{"compound": "OsRuAl4 (1 1 0)", "space_group": "C2/m", "system": "11.8 Å thick", "method": "LDA", "remark": "doubtful: it includes the strain energy of another functional's geometry", "surface energy [J/m²]": 2.61}
{"compound": "elpasolite Cs2KScCl6 (1 1 0)", "system": "15.7 Å thick", "method": "PBE", "surface energy [J/m²]": 0.16}